{"compound": "Ti₃Nb₂AlRu₆", "space_group": "C2/m, No. 12", "method": "WC", "remark": "doubtful: it includes the strain energy of another functional's geometry", "TiNbRu₂–TiAlRu₂ mixing energy (P4/mmm endmembers as reference) [meV/atom]": -61.10}